Computed values

Calculations on CuAgHgSiTe4 [I-4] with HSE yield a lattice constant a of 6.255 Å, a lattice constant c of 12.21 Å, a density of 6.331 g/cm³ and a mean distance to the nearest neighbour of 2.616 Å.